Within HSE06 on r2SCAN geometries, an In atom (bonded to 6 O; 2.56 Å from the defect) at an O vacancy (charge +2; the missing O was bonded to 4 In and 1 Ga; nearest metals Ga at 2.2 Å, In at 2.2 Å, In at 2.4 Å, In at 2.5 Å and In at 2.6 Å) in In-Ga-O in the amorphous phase (In:Ga at. ratio 3:1) (remark: such values missed their lab check, which had only other elements; a learned potential made the glass; includes a lasting rearrangement of the glass) is found to have a ¹¹⁵In quadrupole coupling C_Q (eQV_zz/h) of -217 MHz.
Within LAK on r2SCAN geometries, an In atom (bonded to 5 O and 1 H; to 6 O without the defect; 2.23 Å from the defect) at an O vacancy holding one H (charge +1; as H on metal; the missing O was bonded to 2 In, 1 Ga and 1 Zn; nearest metals Ga at 2.0 Å, In at 2.3 Å, Zn at 2.3 Å, In at 2.4 Å and Zn at 3.3 Å) in amorphous form of InGaZnO$_4$ (remark: such values missed their lab check, which had only other elements; a learned potential made the glass) is found to have a ¹¹⁵In quadrupole coupling C_Q (eQV_zz/h) of 149 MHz.